Computed values

With LAK on r²SCAN geometries, we obtain for an In atom (neighbours O at 2.04, 2.10, 2.10, 2.25 and 2.37 Å; nearest metal Ga at 2.97 Å; 2.33 Å from the defect) at an O vacancy (charge +1; the missing O was bonded to 1 In and 2 Ga; nearest metals Ga at 1.8 Å, Ga at 1.8 Å, In at 2.3 Å, Zn at 3.1 Å and Ga at 3.4 Å) in amorphous mixed oxide of indium, gallium and zinc in the atomic proportions 1:1:2 (remark: not checked against measurements; a learned potential made the glass; the isotropic part lacks core polarization; this form is never the stable one in HSE06) an isotropic ¹¹⁵In HFCC of -53.8 MHz, a smallest-magnitude eigenvalue of the In-115 hyperfine matrix of -38.8 MHz, a middle eigenvalue of the In-115 hyperfine matrix (ordered by magnitude) of -60.2 MHz and a principal value of A(¹¹⁵In) with the largest magnitude of -62.5 MHz.
With LAK ΔSCF on r²SCAN geometries, we obtain for the O atom (of those within 4 Å) whose 1s level changes most at an O vacancy holding one H (charge +1) in In-Ga-O in the amorphous phase (In:Ga at. ratio 3:1) (remark: not checked against measurements; a learned potential made the glass; some sites include a lasting rearrangement of the glass) an O 1s binding energy shift scatter (1σ, 12 sites) of 0.34 eV.
With LAK on r²SCAN geometries, we obtain for an O atom (bonded to 1 In and 3 Zn; 3.52 Å from the defect) at an O vacancy holding one H (charge -1; as H on metal; the missing O was bonded to 1 In, 1 Ga and 1 Zn; nearest metals In at 1.6 Å, Ga at 1.7 Å, Zn at 2.5 Å, Zn at 2.7 Å and Ga at 3.7 Å) in amorphous InGaZnO4 (remark: such values missed their lab check; a learned potential made the glass; metals trap two of the electrons, and in HSE06 such forms are almost never as stable as charge +1) a ¹⁷O NMR quadrupolar coupling parameter C_Q of 1.27 MHz.
With r²SCAN on HSE06 geometries, we obtain for a Cu substitutional (Cu_Si) in diamond cubic silicon (Fd-3m) (charge +1, spin 1, about C3v symmetry, nucleus: Si with 4 Si at 2.35 to 2.39 Å, 3.87 Å from the atom with the most spin, mean of 3 alike) (remark: the ground state is unsure) a spin density integrated over the atom's Voronoi cell of 0.018 electrons.
Calculations on the carbon-depositing step CNH* → NH* + C* on aluminum-terminated Al3Ta(110) with rev-vdW-DF2 (remark: this method missed its lab check) yield an intrinsic activation energy of the surface step, from the adsorbed reactant of 0.80 eV.
With PBEsol, we obtain for the Σ11 [1-10] asymmetric tilt boundary with (441)/(-2-25) boundary planes in FCC Au (remark: not checked against measurements; a lower structure may exist; the work of separation may be too high; may not be converged; may depend on the cell's size) a work of separation of the interface of 1.93 J/m^2.
With PBE0-D3(BJ)//ωB97X-D3(BJ), we obtain for the gas-phase bond fission of NiOBr yielding NiBr + O (remark: not checked against measurements; the double hybrid and the other functionals disagree) a 0 K bond dissociation energy of 3.39 eV.
Calculations on tetragonal (P42/nmc) Hf0.25Zr0.75O2 with Gd on 12.5% of the cation sites and compensating vacancies on 3.12% of the O sites (stress-free, one quasi-random Zr21Hf7Gd4O62 cell) with r²SCAN+rVV10 (remark: not checked against measurements; the tetragonal cell is distorted, and is tetragonal only on average) yield a min(a_pc, b_pc, c_pc) of 5.134 Å, an intermediate-length cell edge in the pseudocubic setting of 5.136 Å and a longest pseudocubic lattice constant of 5.160 Å.
Calculations on MoO(CH3)* dissociation into MoO* and CH3* on Mo(110) with optB88-vdW//rev-vdW-DF2 (remark: the same calculation in rev-vdW-DF2 missed its lab check) yield an intrinsic activation energy of the surface step, from the adsorbed reactant of 0.41 eV.
With r²SCAN+rVV10, we obtain for the reaction HfCl4 → HfCl3* + Cl* at a full inhibitor layer of acetylacetone (enol) (bound by Hacac → C5H7O2* + ½ H2; 2.7 per nm²), less one molecule per cell, on bare (110) face of tungsten (1.48 nm² supercell) (remark: not checked against measurements) a transition-state energy relative to the separated reactants of -2.88 eV, a transition-state energy relative to the adsorbed state of 0.11 eV, a transition-state destabilization by the inhibitor (positive if raised), inhibited minus uninhibited surface at their respective best sites of 0.14 eV and a reaction energy to the adsorbed products, relative to the separated reactants of -2.96 eV.
Calculations on RP Sr3Hf2O7 ((001) film at +2% biaxial strain, space group Cmc21, the ideal Ruddlesden-Popper cell's axes a ≤ b) with LDA (remark: the same calculation in r2SCAN+rVV10 missed its lab check; r2SCAN+rVV10 missed a lab check of how strain shifts anatase's soft mode) yield an ω_soft (E ∥ a) of 108 cm⁻¹, a soft-mode frequency along the b axis of 108 cm⁻¹, a frequency of the c-polarised soft phonon of 146 cm⁻¹, a soft-mode fraction of the ionic dielectric tensor component ε_ion,aa of 0.23, a ratio of the soft-mode dielectric strength to the ionic permittivity along b of 0.23 and a c-axis soft-mode contribution normalized to the c-axis ionic dielectric constant of 0.22.
Calculations on the gas-phase dissociation 1,2,4,5-C6H2F4 → C6HF4 (SMILES Fc1[c]c(F)c(F)cc1F) + H (parent molecule: 1,2,4,5-tetrafluorobenzene) with ωB97M-V//ωB97X-D3(BJ) (remark: not checked against measurements) yield a 0 K bond dissociation energy of 5.08 eV.
With rev-vdW-DF2, we obtain for Mo(NH3)(CO)* → Mo(NH3)* + CO* on the Mo/N-terminated β-Mo2N(001) surface (remark: this method puts whole depositions too far uphill) a ΔE_rxn (species adsorbed separately) of 0.10 eV.
Calculations on w-GaN:Y with Y at 41.7% of cation sites (no applied stress, one SQS realization with cell contents Ga28Y20N48) with r²SCAN+rVV10 yield an effective coordination number of Ga of 3.9, an average first-shell bond length of Ga of 1.981 Å, an effective coordination number of Y of 4.0, an average first-shell bond length of Y of 2.236 Å, an effective coordination number of N of 3.6 and an average first-shell bond length of N of 2.048 Å.
With r²SCAN-D4//ωB97X-D3(BJ), we obtain for the gas-phase dissociation SiOBr → SiBr + O (remark: not checked against measurements) a 0 K bond dissociation energy of 5.82 eV.
With RPBE//r²SCAN+rVV10, we obtain for the reaction SiH2* → SiH* + H* (decomposition of an adsorbed fragment; the group's H moves to a surface Ge atom that is two bonds from its site) bridging the two atoms of one dimer (Ge and Ge) on otherwise clean Si(001)-2×1, with its top layer of Ge (2.36 nm² cell) (remark: not checked against measurements; the path was followed in a higher electronic state) an E_rxn of 0.67 eV.
With RPBE on r²SCAN+rVV10 geometries, we obtain for one Au atom on suspended single-layer 1H-WS2 with a vacancy cluster of one W plus three nearest-neighbour S atoms, cut from the top face (remark: not checked against measurements; leaving the opening costs more) an energy barrier for passing through the monolayer from its lowest-energy site of 0.59 eV.
Calculations on randomly distributed Al vacancies in Al3Lu (Pm-3m) (Al-site fraction 8%, overall site fraction 5.8/100) with LDA on PBEsol geometries yield an electronic density of states at the Fermi energy, N(E_F) of 0.35 states/(eV atom).
Calculations on Si-site As (As_Si) in α-quartz silica (P3221) (lowest-energy configuration for each charge state) with DD-r²SCAN (remark: not checked against measurements) yield a lowest eigenvalue of the elastic dipole tensor in charge state -1, with the Fermi level at the VBM (positive for lattice expansion) of 2.8 eV, a middle of the three eigenvalues of the elastic dipole P, charge state q = -1, Fermi level pinned at the VBM, P > 0 for expansion of 4.0 eV and a P_1 in the -1 charge state for E_F = E_v (elastic dipole principal values ordered P_1 ≥ P_2 ≥ P_3, positive for dilatation of the crystal) of 8.0 eV.
Calculations on vanadium-doped monoclinic HfO2, S.G. P21/c, cation-site fractions 12.5% V and 3.12% compensating vacancies (no applied stress, one SQS realization with cell contents Hf27V4O64) with r²SCAN+rVV10 yield a theoretical density of 9.229 g/cm3 and an effective IR-active phonon frequency of 336 cm⁻¹.
With r²SCAN+rVV10 on rev-vdW-DF2 geometries, we obtain for an ordered monolayer of the phosphonic acid C12H11O3P (R-PO(OH)2 → RPO3H* + H*, R = biphenyl-4-yl, H* on a surface anion) on bare Cu2O(111) (3.23 molecules per nm², 1 per cell) (remark: not checked against measurements; a non-stoichiometric surface may be more stable; includes a rearrangement of the surface) a monolayer formation energy per molecule from the uncoated substrate and the vapor (negative values favorable) of -3.04 eV.
With rev-vdW-DF2, we obtain for the reaction Co(tmeda)Cl2* → Co(CH3N(CH2)CH2CH2N(CH3)CH3)Cl2* + H* on Al/Co-terminated CoAl(110) (tmeda: tetramethylethylenediamine) a d(C–H) at the transition state for the bond being cleaved of 1.49 Å, a magnitude of the imaginary frequency at the transition state in the rigid-slab approximation of 954 cm⁻¹, a Q_ads^TS (Bader, net) of -0.68 e and a zero-point energy correction to the forward activation energy of -0.12 eV.
With LAK + Boltzmann transport with a constant mean free path, we obtain for Lu2Au2In (P4/mbm) (cell and coordinates from the r²SCAN meta-GGA) (remark: the same calculation in r2SCAN missed its lab check; so anisotropic that a polycrystal's value can lie far from the mean) a Hall carrier density at 295 K from the absolute value of the average Hall coefficient of 6.12 ×10²² cm⁻³ and a Hall mobility μ_H at 295 K per nanometer of mean free path of 0.628 cm²/(V s).
Calculations on the gas-phase reaction RuO4 + HOSiH2OSiH2OH → RuO3(OSiH2OSiH2OH)(OH) (second reactant: a molecular model of a pair of neighbouring silanols; surface modeled: silica) with transition-state theory with Eckart tunneling on ωB97M-V//ωB97X-D3(BJ) (remark: not checked against measurements; a proton relay through the neighboring OH wasn't searched, and can be far lower) yield a log10 of the reaction efficiency k/k_coll at 100 °C in the high-pressure limit of -21.5, a log10 of the reaction efficiency k/k_coll at 200 °C in the high-pressure limit of -18.3, a log10 of the reaction efficiency k/k_coll at 300 °C in the high-pressure limit of -16.1 and a log10 of the reaction efficiency k/k_coll at 400 °C in the high-pressure limit of -14.6.
Calculations on polar orthorhombic (Pca21) ZrO2 with Y on 6.25% of the cation sites, Ti on 3.12% of the cation sites and compensating vacancies on 1.56% of the O sites (stress-free, one quasi-random Zr29Y2TiO63 cell, uniform polarization reversal with the polar and spacer layers swapping roles) with HSE06 on r²SCAN+rVV10 geometries (remark: not checked against measurements) yield an energy barrier to polarisation reversal, ΔE_b of 22.2 meV per formula unit.
Calculations on F_i at the 1/2⟨110⟩ 60° dislocation in iridium (Ir) (Fm-3m) (dislocation with b = 1/2⟨110⟩ lying along ⟨110⟩ in the (111) slip plane, defect–image distance 8.1 Å along the line) with r²SCAN on PBEsol geometries (remark: this method missed its lab check in other metals) yield a binding energy to the dislocation (positive = attractive) of 3.74 eV.
Calculations on a freestanding 0.67-nm-thick (111)-oriented thin film of tantalum (Ta) (Im-3m) (thickness 7 ML, temperature 300 K, current direction [1-21]) with PBEsol + non-self-consistent spin-orbit coupling on rescaled r²SCAN geometries (remark: not checked against measurements; functionals differ widely on its moments) yield a conductance per unit width in the ballistic limit of 5.56 G₀/nm, a G_ballistic/A of 0.650 ×10¹⁵ S/m², a ballistic conductance per unit area relative to bulk of 0.357 and a relative conductivity σ/σ_bulk (constant-τ approximation, same τ for both) of 0.161.
Calculations on gaseous TaCl3(OiPr)⁻ (singlet, anion of: trichloro(isopropoxo)tantalum) with ωB97M-V//ωB97X-D3(BJ) (remark: spin-contaminated) yield a relative electronic energy of the triplet (singlet = 0) of 0.22 eV.
With B2GP-PLYP-D3(BJ)//ωB97X-D3(BJ), we obtain for gaseous CH2SiH3 (name: silylmethyl radical) an adiabatic electron affinity (EA_a) of 0.91 eV.
With r²SCAN-D4//PBE0-D3(BJ), we obtain for the gas-phase reaction SnH3(OtBu) → SnH2 + tBuOH (remark: not checked against measurements) a reaction enthalpy ΔH_r at T = 298 K of 101.5 kJ/mol.
Calculations on c-[C(CH2)CHCHCHCH]* + O* → c-[C(CH)CHCHCHCH]* + OH* on Rh(211) with r²SCAN+rVV10//rev-vdW-DF2 (remark: the same calculation in rev-vdW-DF2 missed its lab check; the slab's lower magnetic state isn't used) yield an activation barrier with respect to the separately adsorbed reactants of 1.24 eV.
With ωB97M-V//ωB97X-D3(BJ), we obtain for the gas-phase dissociative ionization e⁻ + CrO2HEt → Cr(O)HEt⁺ (rearranged) + O + 2 e⁻ (remark: not checked against measurements; unsure, as CCSD(T) disagrees; the double hybrid and the other functionals disagree) an E_th (thermochemical, 0 K) of 10.99 eV.